Computed values

At the DFT-r2SCAN level, TaFeNiAl (F-43m) shows a net magnetization of 0.50 μ_B/atom. According to r²SCAN+rVV10, Rb2CeP2S7 (No. 5) has a net magnetization of 0.08 μ_B/atom. According to r²SCAN+rVV10, NaRuBr6 (No. 84) has a net magnetization of 0.00 μ_B/atom. According to DFT-r2SCAN, Mg3TiZn8 (No. 156) has a net magnetization of 0.00 μ_B/atom.